Relaxed structures from a DFT study of interstitial C near the interface of amorphous Al2O3 on amorphous InGaZn4O7

They can include metastable forms and reference structures, such as a clean host or a free molecule. Learned potentials proposed many of the starting structures, and made any amorphous part.

A periodic cell (Al52CGa11In11O155Zn44), relaxed in r2SCAN:
274
Lattice="11 0 0 0 11 0 0 0 25.5228" pbc="T T T"
Al 3.594 1.383 0.047
Zn 3.549 4.414 0.076
Zn 0.523 1.356 0.23
O 5.501 3.918 0.163
O 8.537 7.764 0.155
Al 10.645 4.595 0.361
Zn 2.185 7.008 0.438
Zn 5.058 8.654 0.401
Ga 6.616 0.506 0.521
Zn 10.475 7.916 0.499
O 6.97 9.735 0.586
In 7.523 5.796 0.686
O 3.179 8.878 0.797
O 2.968 5.613 1.447
O 5.974 7.202 1.404
Zn 8.601 2.291 1.45
O 3.929 1.883 1.701
O 10.396 1.534 1.828
O 6.851 1.36 2.125
O 7.719 3.956 2.057
O 10.832 4.464 2.14
O 0.873 7.593 2.071
In 7.728 8.426 2.124
In 5.669 3.177 2.299
Zn 4.46 6.493 2.395
O 8.64 6.551 2.51
Zn 1.343 5.668 2.616
Zn 2.369 8.88 2.679
Zn 10.725 10.87 2.794
O 9.546 9.317 2.944
O 1.678 10.67 3.007
Ga 3.054 0.94 3.065
Zn 0.331 2.758 3.167
O 4.869 4.853 3.341
Zn 10.517 7.665 3.534
In 8.936 4.791 3.62
O 3.803 7.878 3.63
O 6.966 9.535 3.677
O 4.433 10.925 3.748
Zn 6.351 0.543 3.813
O 2.148 2.405 3.824
O 5.399 2.437 4.443
Zn 5.234 8.966 4.446
O 1.931 5.446 4.469
Ga 8.688 9.977 4.612
O 10.177 3.325 4.693
In 3.412 3.838 4.712
O 10.32 0.117 4.778
Zn 5.747 5.777 4.83
O 0.992 8.368 4.798
O 9.945 6.326 5.001
Zn 2.639 7.241 5.099
Zn 1.101 10.325 5.195
O 7.692 0.411 5.321
O 7.565 5.004 5.258
Zn 4.416 0.665 5.601
O 6.39 7.398 5.581
Zn 9.451 1.597 5.796
In 0.345 4.808 5.786
Ga 8.172 6.854 5.895
O 8.954 8.654 5.876
O 2.566 0.306 6.09
O 4.694 4.676 6.103
In 6.476 3.263 6.15
O 5.008 9.779 6.218
In 10.836 7.988 6.565
O 1.928 3.613 6.653
Zn 1.559 1.708 6.801
O 3.356 7.665 6.839
Zn 6.677 10.738 6.863
O 5.509 1.431 7.091
O 8.227 2.442 7.083
Zn 5.422 8.108 7.238
O 0.958 9.528 7.343
Zn 3.037 9.623 7.253
O 10.792 1.495 7.483
O 0.605 6.213 7.459
O 8.709 6.793 7.731
Zn 4.709 5.102 7.979
O 6.257 3.974 8.24
Zn 2.393 6.801 8.229
Zn 9.751 2.871 8.364
O 6.786 9.534 8.375
Zn 4.252 1.114 8.527
Ga 2.03 3.805 8.519
Zn 0.173 10.857 8.463
Zn 6.961 2.195 8.642
O 5.622 6.732 8.597
Zn 7.313 5.588 8.736
O 2.671 2.127 8.945
Zn 10.3 5.718 8.912
O 3.915 10.229 8.938
In 8.35 8.396 9.115
O 8.841 4.443 9.188
O 3.157 5.107 9.16
O 0.456 3.982 9.425
O 9.619 10.045 9.525
O 5.735 1.27 9.913
O 2.335 7.673 9.905
O 8.655 1.946 9.975
Zn 5.702 10.106 10.007
O 1.237 10.931 10.141
O 10.375 7.046 10.383
O 7.577 7.007 10.482
Zn 5.596 7.224 10.473
Ga 8.586 0.237 10.572
In 2.902 9.529 10.672
Ga 8.456 3.628 10.821
In 2.183 1.651 10.941
Zn 3.536 5.093 11.131
Ga 1.056 7.176 11.078
Zn 10.895 9.938 11.12
O 7.268 10.193 11.187
O 6.702 3.718 11.341
O 4.794 8.769 11.325
Ga 5.472 2.333 11.353
Zn 0.451 4.257 11.377
O 3.812 3.163 11.642
O 9.619 4.67 11.776
Zn 8.987 6.739 11.81
O 3.367 0.214 11.876
O 1.722 5.681 12.046
O 4.97 6.058 12.028
O 1.043 8.753 12.04
O 9.649 0.062 12.134
O 0.669 2.459 12.158
Zn 6.47 5.093 12.717
O 5.61 1.409 13.05
Ga 10.167 1.604 12.973
Zn 7.833 9.758 12.953
O 8.556 2.508 13.138
Zn 4.853 7.782 13.119
Al 4.045 0.498 13.441
O 9.141 8.309 13.362
O 8.06 5.944 13.489
Zn 4.2 3.291 13.733
Zn 9.252 4.441 13.686
Zn 0.035 8.56 13.714
O 2.988 7.581 13.809
Al 2.037 6.086 13.861
O 6.584 8.555 14.028
Ga 7.077 1.998 14.145
O 3.138 1.719 14.249
Zn 1.442 2.642 14.176
O 6.177 3.772 14.257
O 2.824 4.537 14.322
O 0.445 6.763 14.371
O 4.258 9.996 14.412
O 0.018 1.21 14.497
O 10.852 3.941 14.468
Al 7.965 7.434 14.522
O 7.232 10.922 14.631
O 1.274 9.678 14.832
Al 2.872 8.916 14.946
Al 5.869 9.812 15.234
C 5.265 6.708 15.293
O 6.506 6.364 15.386
Al 0.301 10.932 15.601
O 7.83 1.974 15.924
Al 6.027 4.454 15.922
O 4.617 5.795 16.03
O 9.636 10.269 15.962
Al 8.174 0.267 16.109
Al 0.459 6.705 16.124
O 4.583 3.321 16.187
Al 10.879 3.881 16.18
Al 2.965 4.366 16.182
O 2.071 6.02 16.205
O 8.805 7.516 16.155
O 1.562 3.222 16.311
O 5.36 0.281 16.576
O 3.131 8.426 16.625
O 7.571 4.426 16.815
O 10.371 5.496 16.769
O 6.283 8.958 16.761
Al 9.64 8.835 17.016
O 0.812 0.523 17.104
O 0.32 8.23 17.063
Al 4.843 1.868 17.166
O 9.923 2.967 17.261
Al 8.057 2.775 17.545
Al 8.719 5.652 17.479
Al 3.378 6.559 17.472
Al 1.578 1.964 17.575
O 7.726 0.011 17.803
O 3.267 1.564 17.941
Al 1.883 8.748 17.874
O 3.219 4.757 17.962
Al 6.043 10.403 18.021
Al 6.34 7.737 18.051
O 6.211 2.579 18.161
O 4.951 6.726 18.442
O 7.668 6.689 18.477
O 2.331 7.266 18.68
O 9.456 9.448 18.678
O 1.115 2.984 18.94
O 2.243 10.106 18.891
O 9.111 4.66 19.041
O 8.803 1.977 19.069
Al 10.216 3.165 19.117
O 5.915 9.019 19.195
Al 8.934 0.202 19.26
O 5.111 0.344 19.348
Al 3.332 0.443 19.323
Al 2.522 4.229 19.505
Al 5.727 3.168 19.744
O 6.407 4.787 20.035
O 3.927 3.121 20.11
O 1.102 5.325 20.064
Al 8.114 5.659 20.139
Al 5.126 6.004 20.075
Al 9.965 8.569 20.093
O 0.689 8.468 20.174
O 10.654 0.302 20.273
Al 1.955 7.008 20.379
O 9.215 7.075 20.418
Al 1.166 10.195 20.475
O 3.526 5.612 20.631
O 7.753 10.878 20.578
Al 4.957 8.714 20.657
O 2.418 0.485 20.839
O 10.51 3.087 20.937
Al 6.12 0.437 20.954
O 3.242 8.384 21.019
O 5.913 2.17 21.182
O 5.806 7.223 21.177
Al 0.563 4.403 21.446
Al 10.719 1.486 21.685
O 9.493 9.232 21.663
O 5.226 10.082 21.672
Al 4.224 2.68 21.874
O 2.18 3.793 22.042
O 8.365 5.572 21.997
O 1.792 6.66 22.16
Al 8.988 7.328 22.184
Al 8.396 10.532 22.25
O 0.913 10.117 22.39
O 9.215 1.179 22.541
Al 3.255 5.367 22.538
Al 2.315 0.369 22.643
O 3.94 1.193 22.79
O 4.689 4.139 22.81
Al 2.929 8.101 22.797
O 1.036 1.675 22.937
O 6.807 0.378 22.962
O 10.76 4.839 22.969
O 7.595 7.975 22.995
Al 5.943 7.252 23.107
O 4.18 6.863 23.155
Al 8.923 4.617 23.346
O 10.407 7.516 23.252
O 7.522 3.417 23.385
Al 10.585 9.332 23.413
Al 5.023 10.596 23.418
O 3.223 9.871 23.504
Al 7.872 1.706 23.567
Al 0.782 6.38 23.692
Al 1.621 3.304 23.8
O 8.928 9.982 23.91
Al 6.011 4.25 24.006
O 2.245 5.116 24.096
O 5.717 8.901 24.09
O 6.522 5.908 24.186
O 1.902 7.882 24.256
Al 7.675 8.904 24.571
O 3.017 2.776 24.751
Al 2.084 9.593 25.047
O 5.022 0.439 25.087
O 0.375 3.185 25.117
O 9.043 4.746 25.12
O 0.261 9.55 25.114
O 7.975 1.494 25.28
O 2.143 0.364 25.441
O 0.293 6.164 25.434

A periodic cell (Al52CGa11In11O155Zn44, charge +1, net moment 1 μB), relaxed in r2SCAN:
274
Lattice="11 0 0 0 11 0 0 0 25.5228" pbc="T T T"
Al 3.599 1.384 0.058
Zn 3.556 4.419 0.068
Zn 0.529 1.357 0.226
O 5.51 3.923 0.171
O 8.539 7.766 0.162
Al 10.653 4.598 0.365
Zn 2.203 7.001 0.42
Zn 5.066 8.657 0.397
Ga 6.625 0.512 0.52
Zn 10.485 7.92 0.476
O 6.974 9.739 0.589
In 7.534 5.809 0.678
O 3.187 8.87 0.8
Zn 8.61 2.302 1.442
O 2.976 5.615 1.45
O 5.989 7.204 1.415
O 3.937 1.89 1.714
O 10.405 1.547 1.841
O 6.86 1.369 2.128
O 7.736 3.972 2.066
O 0.874 7.598 2.075
In 7.733 8.439 2.122
O 10.836 4.472 2.151
In 5.682 3.186 2.289
Zn 4.464 6.502 2.388
O 8.678 6.58 2.54
Zn 1.348 5.684 2.604
Zn 2.366 8.882 2.666
Zn 10.725 10.88 2.797
O 9.543 9.337 2.949
O 1.679 10.672 3.033
Ga 3.055 0.942 3.065
Zn 0.338 2.768 3.17
O 4.878 4.863 3.338
Zn 10.496 7.662 3.516
In 8.946 4.803 3.627
O 3.803 7.883 3.63
O 6.959 9.538 3.679
Zn 6.345 0.554 3.814
O 2.152 2.409 3.834
O 4.429 10.937 3.767
O 5.41 2.453 4.435
Zn 5.236 8.964 4.447
O 1.942 5.444 4.46
Ga 8.681 9.981 4.611
O 10.194 3.342 4.71
In 3.428 3.839 4.689
O 10.316 0.125 4.788
Zn 5.746 5.776 4.833
O 0.976 8.359 4.798
O 9.956 6.314 5.029
Zn 2.635 7.251 5.091
Zn 1.094 10.316 5.191
O 7.684 0.411 5.327
O 7.568 5.007 5.263
Zn 4.399 0.639 5.619
O 6.384 7.392 5.593
Zn 9.449 1.587 5.816
In 0.366 4.817 5.772
Ga 8.163 6.852 5.91
O 8.95 8.643 5.858
O 2.547 0.292 6.113
O 4.681 4.672 6.102
In 6.471 3.26 6.151
O 4.999 9.766 6.223
In 10.822 7.968 6.559
O 1.897 3.611 6.663
Zn 1.558 1.7 6.831
O 3.338 7.656 6.839
Zn 6.667 10.734 6.864
O 5.492 1.429 7.087
O 8.223 2.441 7.085
Zn 5.413 8.108 7.248
Zn 3.014 9.607 7.271
O 0.935 9.504 7.351
O 10.784 1.492 7.499
O 0.595 6.193 7.457
O 8.718 6.814 7.744
Zn 4.705 5.104 7.979
O 6.256 3.979 8.229
Zn 2.383 6.794 8.233
Zn 9.741 2.856 8.388
O 6.778 9.53 8.372
Zn 4.248 1.101 8.536
Ga 2.02 3.803 8.526
Zn 0.169 10.844 8.468
Zn 6.953 2.205 8.65
O 5.615 6.731 8.599
Zn 7.31 5.59 8.759
O 2.657 2.118 8.933
Zn 10.288 5.715 8.927
O 3.903 10.219 8.943
In 8.333 8.405 9.146
O 8.835 4.433 9.193
O 3.151 5.102 9.155
O 0.447 3.985 9.43
O 9.616 10.044 9.522
O 5.733 1.265 9.912
O 2.321 7.666 9.904
O 8.638 1.943 9.978
Zn 5.689 10.095 10.015
O 1.234 10.928 10.141
O 10.367 7.054 10.38
O 7.568 6.984 10.476
Zn 5.583 7.217 10.481
Ga 8.579 0.234 10.572
In 2.897 9.515 10.688
Ga 8.449 3.623 10.841
In 2.183 1.644 10.943
Zn 3.519 5.089 11.14
Ga 1.046 7.177 11.086
Zn 10.89 9.95 11.132
O 7.283 10.145 11.159
Ga 5.462 2.334 11.35
O 6.686 3.725 11.325
O 4.79 8.759 11.336
Zn 0.444 4.26 11.39
O 3.795 3.154 11.623
O 9.614 4.68 11.774
Zn 8.982 6.748 11.816
O 3.38 0.212 11.86
O 1.711 5.681 12.045
O 4.961 6.047 12.019
O 1.04 8.758 12.037
O 9.638 0.073 12.13
O 0.664 2.458 12.142
Zn 6.462 5.09 12.718
O 5.61 1.413 13.039
Ga 10.162 1.615 12.972
Zn 7.822 9.759 12.952
O 8.549 2.519 13.111
Zn 4.851 7.748 13.152
O 9.14 8.307 13.334
Al 4.047 0.492 13.432
O 8.047 5.95 13.484
Zn 4.205 3.282 13.746
Zn 9.25 4.462 13.692
Zn 0.03 8.562 13.717
O 2.97 7.583 13.804
Al 2.026 6.084 13.881
O 6.589 8.563 14.032
Ga 7.081 2 14.14
O 3.134 1.712 14.231
Zn 1.443 2.643 14.176
O 6.178 3.773 14.257
O 2.815 4.523 14.306
O 0.423 6.758 14.362
O 4.256 9.995 14.405
O 0.021 1.21 14.485
O 10.84 3.932 14.463
Al 7.968 7.443 14.521
O 7.233 10.933 14.617
O 1.27 9.681 14.824
Al 2.866 8.921 14.94
C 5.274 6.672 15.236
Al 5.868 9.825 15.234
O 6.516 6.372 15.399
Al 0.3 10.937 15.596
O 7.836 1.977 15.914
Al 6.028 4.446 15.931
O 4.613 5.786 15.994
O 9.638 10.275 15.954
Al 8.175 0.268 16.102
Al 0.445 6.709 16.117
O 8.82 7.535 16.135
O 4.58 3.315 16.179
Al 10.875 3.877 16.178
Al 2.961 4.365 16.17
O 2.065 6.024 16.173
O 1.559 3.221 16.302
O 5.365 0.281 16.566
O 3.136 8.42 16.615
O 7.572 4.418 16.818
O 10.368 5.493 16.767
O 6.277 8.956 16.752
Al 9.645 8.843 17.013
O 0.814 0.524 17.097
O 0.324 8.233 17.057
Al 4.844 1.864 17.164
O 9.921 2.965 17.263
Al 8.057 2.764 17.544
Al 8.723 5.631 17.495
Al 3.379 6.563 17.458
Al 1.58 1.964 17.571
O 7.727 0.012 17.797
O 3.268 1.563 17.937
O 3.212 4.764 17.943
Al 1.887 8.746 17.869
Al 6.345 7.732 18.04
Al 6.045 10.397 18.016
O 6.211 2.578 18.156
O 4.957 6.715 18.423
O 7.679 6.689 18.469
O 2.334 7.264 18.672
O 9.459 9.45 18.677
O 1.117 2.987 18.933
O 2.245 10.104 18.885
O 8.804 1.975 19.071
Al 10.219 3.16 19.12
O 9.117 4.657 19.051
O 5.917 9.012 19.189
Al 8.937 0.2 19.26
O 5.113 0.341 19.339
Al 3.334 0.44 19.316
Al 2.525 4.233 19.492
Al 5.731 3.171 19.741
O 6.412 4.79 20.034
O 3.93 3.13 20.103
O 1.109 5.323 20.066
Al 8.117 5.659 20.145
Al 5.131 6.008 20.066
Al 9.967 8.569 20.092
O 0.692 8.465 20.171
O 10.658 0.3 20.273
Al 1.96 7.008 20.375
O 9.212 7.079 20.422
Al 1.17 10.193 20.469
O 3.53 5.617 20.627
O 7.754 10.876 20.579
Al 4.962 8.717 20.656
O 2.421 0.487 20.833
Al 6.121 0.438 20.944
O 10.52 3.082 20.94
O 3.246 8.389 21.017
O 5.912 2.17 21.178
O 5.809 7.224 21.175
Al 0.573 4.398 21.446
Al 10.725 1.481 21.687
O 9.5 9.232 21.668
O 5.23 10.086 21.672
Al 4.222 2.687 21.869
O 8.373 5.571 22.004
O 2.191 3.791 22.05
O 1.797 6.66 22.16
Al 8.992 7.328 22.187
Al 8.398 10.533 22.25
O 0.922 10.115 22.387
O 9.22 1.177 22.543
Al 3.262 5.371 22.535
Al 2.323 0.37 22.633
O 3.943 1.198 22.791
O 4.695 4.141 22.815
Al 2.931 8.107 22.794
O 1.041 1.671 22.947
O 6.811 0.38 22.971
O 10.772 4.834 22.975
O 7.599 7.973 22.998
Al 5.946 7.254 23.104
O 4.183 6.869 23.157
Al 8.935 4.614 23.348
O 10.41 7.516 23.261
O 7.53 3.419 23.394
Al 10.59 9.336 23.406
Al 5.029 10.608 23.417
O 3.226 9.881 23.512
Al 7.878 1.706 23.567
Al 0.788 6.38 23.689
Al 1.626 3.303 23.802
O 8.932 9.982 23.913
Al 6.019 4.252 24.007
O 2.254 5.12 24.102
O 5.724 8.906 24.093
O 6.521 5.912 24.196
O 1.905 7.888 24.256
Al 7.677 8.907 24.568
O 3.017 2.774 24.764
Al 2.092 9.597 25.049
O 5.028 0.446 25.095
O 0.38 3.186 25.127
O 9.05 4.749 25.127
O 0.267 9.559 25.112
O 7.987 1.498 25.285
O 0.304 6.165 25.439
O 2.151 0.359 25.488

A periodic cell (Al52CGa11In11O155Zn44, charge +2), relaxed in r2SCAN:
274
Lattice="11 0 0 0 11 0 0 0 25.5228" pbc="T T T"
Al 3.621 1.379 0.057
Zn 3.568 4.419 0.07
Zn 0.548 1.362 0.221
O 5.526 3.935 0.185
O 8.553 7.772 0.175
Al 10.668 4.603 0.361
Zn 2.231 6.993 0.4
Zn 5.082 8.668 0.368
Ga 6.636 0.512 0.516
Zn 10.503 7.926 0.464
O 6.975 9.737 0.581
In 7.551 5.823 0.67
O 3.202 8.869 0.792
Zn 8.617 2.313 1.426
O 6.002 7.211 1.412
O 2.981 5.617 1.456
O 3.952 1.886 1.715
O 10.416 1.564 1.844
O 6.873 1.372 2.124
O 7.754 3.986 2.073
O 0.872 7.611 2.083
In 7.734 8.457 2.123
O 10.833 4.486 2.155
In 5.7 3.195 2.283
Zn 4.47 6.519 2.377
Zn 1.344 5.704 2.591
O 8.693 6.608 2.573
Zn 2.361 8.898 2.642
Zn 10.713 10.898 2.805
O 9.532 9.363 2.964
O 1.67 10.684 3.038
Ga 3.049 0.952 3.058
Zn 0.332 2.786 3.171
O 4.88 4.877 3.329
Zn 10.474 7.672 3.507
In 8.942 4.818 3.64
O 3.793 7.896 3.621
O 6.949 9.561 3.678
Zn 6.333 0.585 3.825
O 2.156 2.431 3.815
O 4.416 10.961 3.789
O 5.445 2.478 4.412
Zn 5.233 8.968 4.435
O 1.934 5.45 4.456
Ga 8.662 9.996 4.621
O 10.194 3.361 4.719
In 3.428 3.852 4.653
O 10.293 0.151 4.804
Zn 5.742 5.765 4.835
O 0.945 8.362 4.806
O 9.948 6.309 5.054
Zn 2.616 7.272 5.069
Zn 1.057 10.32 5.194
O 7.561 5.004 5.282
O 7.667 0.421 5.354
Zn 4.358 0.609 5.643
O 6.369 7.387 5.584
In 0.362 4.827 5.767
Zn 9.436 1.586 5.877
Ga 8.141 6.853 5.93
O 8.93 8.638 5.85
O 2.497 0.299 6.119
O 4.655 4.655 6.091
In 6.454 3.246 6.167
O 4.982 9.752 6.214
In 10.792 7.955 6.562
O 1.826 3.61 6.684
O 3.293 7.66 6.83
Zn 1.54 1.682 6.933
Zn 6.637 10.739 6.875
O 5.45 1.434 7.071
O 8.209 2.46 7.132
Zn 5.389 8.112 7.238
Zn 2.966 9.606 7.258
O 0.878 9.507 7.353
O 0.538 6.173 7.469
O 10.738 1.51 7.557
O 8.698 6.823 7.767
Zn 4.665 5.09 7.967
O 6.215 3.975 8.239
Zn 2.341 6.781 8.212
O 6.758 9.532 8.373
Zn 9.703 2.857 8.509
Ga 1.95 3.818 8.545
Zn 0.108 10.833 8.484
Zn 4.228 1.15 8.554
O 5.603 6.713 8.55
Zn 6.95 2.234 8.697
Zn 7.282 5.579 8.776
O 2.579 2.111 8.895
O 3.87 10.255 8.889
Zn 10.214 5.722 8.974
O 3.108 5.108 9.131
In 8.296 8.412 9.199
O 8.761 4.428 9.309
O 0.385 4.012 9.459
O 9.574 10.055 9.548
O 5.707 1.304 9.925
O 2.2 7.688 9.851
Zn 5.659 10.121 9.996
O 8.57 1.97 10.07
O 1.184 10.926 10.145
Zn 5.55 7.139 10.438
O 10.291 7.059 10.426
O 7.529 6.994 10.5
Ga 8.542 0.241 10.614
In 2.85 9.509 10.598
In 2.159 1.635 10.948
Ga 8.326 3.65 10.993
Zn 3.491 5.036 11.136
Ga 0.988 7.171 11.089
O 4.754 8.747 11.203
Zn 10.871 9.936 11.166
O 7.25 10.124 11.167
Ga 5.415 2.38 11.376
Zn 0.358 4.277 11.447
O 3.706 3.113 11.543
O 6.588 3.793 11.543
O 3.395 0.167 11.76
O 9.541 4.726 11.867
Zn 8.871 6.7 11.897
O 1.699 5.685 12.029
O 4.898 6.049 11.96
O 0.603 2.448 12.1
O 1.023 8.733 12.067
O 9.605 0.033 12.16
Zn 7.802 9.701 12.949
O 5.563 1.393 13.028
Ga 10.146 1.592 12.974
Zn 4.876 7.825 12.974
O 8.529 2.489 13.079
Zn 6.172 5.168 13.155
Al 4.012 0.444 13.347
O 9.093 8.267 13.423
O 7.944 5.932 13.653
Zn 0.002 8.512 13.744
Zn 9.142 4.44 13.784
Al 2.129 6.064 13.839
Zn 4.235 3.131 13.94
O 3.152 7.524 13.874
O 6.493 8.528 14.023
O 3.016 1.621 14.089
Ga 7.1 1.91 14.133
Zn 1.407 2.648 14.142
O 2.83 4.473 14.28
O 10.797 3.904 14.439
O 0.559 6.753 14.387
O 4.245 9.995 14.367
O 0.01 1.178 14.476
O 6.209 3.553 14.512
Al 7.914 7.443 14.639
O 7.232 10.922 14.608
O 1.286 9.641 14.813
Al 2.891 8.906 14.94
C 5.575 6.106 15.172
Al 5.841 9.844 15.223
Al 0.31 10.901 15.578
O 6.501 6.705 15.792
O 7.978 1.918 15.914
O 9.649 10.196 15.928
Al 8.202 0.198 16.11
O 4.354 3.03 16.103
Al 10.934 3.896 16.146
O 4.817 5.43 16.063
Al 0.576 6.69 16.139
Al 2.998 4.309 16.163
O 2.208 6.007 16.191
O 8.887 7.463 16.217
O 1.573 3.199 16.293
Al 5.986 3.917 16.315
O 5.342 0.215 16.55
O 3.214 8.434 16.611
O 6.409 9.017 16.71
O 7.688 4.393 16.782
O 10.464 5.492 16.761
Al 9.718 8.808 17.038
O 0.774 0.481 17.101
O 0.401 8.216 17.061
Al 4.685 1.695 17.19
O 10.094 2.938 17.278
Al 8.31 2.782 17.448
Al 8.773 5.706 17.434
Al 3.424 6.476 17.523
Al 1.493 1.948 17.584
O 7.748 0.031 17.812
O 6.037 2.775 17.92
Al 6.357 7.657 17.884
Al 1.965 8.733 17.859
O 3.159 1.483 17.987
O 3.255 4.686 17.963
Al 6.091 10.357 17.996
O 4.979 6.679 18.417
O 7.691 6.674 18.476
O 2.361 7.24 18.673
O 9.509 9.46 18.675
O 2.271 10.062 18.918
O 8.822 2.012 19.035
O 1.135 2.982 18.973
O 9.182 4.683 19.01
O 5.878 8.961 19.101
Al 8.977 0.218 19.247
Al 10.271 3.207 19.156
O 5.153 0.399 19.259
Al 3.341 0.397 19.354
Al 2.537 4.2 19.518
Al 5.715 3.186 19.653
O 6.434 4.772 19.991
O 3.942 3.099 20.103
O 1.129 5.322 20.068
Al 8.146 5.665 20.096
Al 5.168 6.003 20.067
Al 9.989 8.569 20.095
O 0.71 8.45 20.203
O 10.679 0.318 20.271
Al 1.975 7.005 20.379
O 9.242 7.076 20.416
Al 1.178 10.18 20.486
O 3.567 5.597 20.629
Al 4.991 8.699 20.616
O 7.792 10.879 20.557
Al 6.164 0.449 20.906
O 2.432 0.469 20.851
O 10.526 3.101 20.969
O 3.279 8.368 21.014
O 5.971 2.184 21.09
O 5.842 7.223 21.171
Al 0.584 4.423 21.463
O 5.247 10.101 21.605
Al 10.753 1.489 21.696
O 9.517 9.235 21.666
Al 4.305 2.675 21.849
O 8.387 5.56 21.98
O 2.192 3.809 22.054
O 1.822 6.65 22.164
Al 9.012 7.314 22.178
Al 8.422 10.54 22.237
O 0.928 10.128 22.399
O 9.244 1.179 22.544
Al 3.284 5.361 22.531
Al 2.346 0.375 22.64
O 3.99 1.196 22.764
O 4.725 4.127 22.812
Al 2.964 8.097 22.787
O 6.824 0.393 22.934
O 1.07 1.677 22.957
O 10.781 4.853 22.991
O 7.628 7.955 23.006
Al 5.971 7.247 23.09
O 4.21 6.857 23.16
Al 8.941 4.62 23.34
O 10.425 7.52 23.263
O 7.543 3.416 23.4
Al 10.598 9.339 23.402
Al 5.053 10.616 23.378
O 3.25 9.886 23.498
Al 7.898 1.705 23.561
Al 0.803 6.385 23.688
Al 1.655 3.305 23.802
O 8.938 9.989 23.908
Al 6.037 4.25 24.014
O 2.282 5.122 24.113
O 5.744 8.916 24.062
O 6.543 5.91 24.199
O 1.927 7.894 24.247
Al 7.694 8.904 24.56
O 3.046 2.769 24.759
Al 2.106 9.598 25.035
O 5.048 0.449 25.078
O 0.408 3.192 25.135
O 9.062 4.752 25.129
O 0.28 9.561 25.111
O 8.001 1.493 25.28
O 0.326 6.172 25.444
O 2.169 0.358 25.489
